Computed values

PBE0 run on Ga20SnP15Sb6 (space group Cm, no. 8) finished: calculated maximum bandgap in the neighbourhood of the Fermi energy = 0.225 eV, calculated HOMO-LUMO gap = 0.000 eV